DFT results

Hf2CuGa5 [P4/mmm] by r2SCAN -> D_calc 9.95 g/cm^3, signed distance to the hull of all other phases (positive above) 0 meV/atom, cohesion energy 4.28 eV per atom, DOS at EF 0.26 per eV per atom
Ga19Sb15P4 [R3] by r2SCAN -> D_calc 5.34 g/cm^3, cohesion energy 3.04 eV per atom
Rb2YReN4 [Pc] by r2SCAN -> D_calc 4.95 g/cm^3, signed distance to the hull of all other phases (positive above) 40 meV/atom, cohesion energy 4.84 eV per atom
Ba2OsH6 [Fm-3m] by r2SCAN -> D_calc 5.98 g/cm^3, signed distance to the hull of all other phases (positive above) -155 meV/atom, cohesion energy 3.56 eV per atom
Li2Al [Immm] by r2SCAN -> D_calc 1.36 g/cm^3, cohesion energy 2.36 eV per atom, DOS at EF 0.279 per eV per atom
Ca2Pd2Zn [Immm] by r2SCAN -> D_calc 5.62 g/cm^3, signed distance to the hull of all other phases (positive above) -26 meV/atom, cohesion energy 3.47 eV per atom, DOS at EF 0.40 per eV per atom
PbTi3O7 [C2] by r2SCAN -> D_calc 5.95 g/cm^3, signed distance to the hull of all other phases (positive above) 63 meV/atom, cohesion energy 6.26 eV per atom; vs observed: PbTi3O7 (monoclinic, P21/m): density = 5790 kg/m³
CsIn3Sb2Te2 [I-4m2] by r²SCAN+rVV10 -> D_calc 5.43 g/cm^3, signed distance to the hull of all other phases (positive above) 22 meV/atom, cohesion energy 2.95 eV per atom